Computed values

According to HSE06-D3(BJ)//r2SCAN+rVV10 with a ωB97M-V cluster correction, the etch step (*O)3SiF + HF(g) + HF(g) → (*O)2SiF2 + *OH + HF(g) (HF breaking the Si-O back bond, with a second HF as the proton's relay; once the site has reacted with 1 HF) on dehydroxylated α-quartz SiO₂(0001) with siloxane bridges (supercell cross-section 1.44 nm²) (remark: not checked against measurements; a better way to the gas may need less) has a desorption energy E_des of the volatile product of 0.30 eV.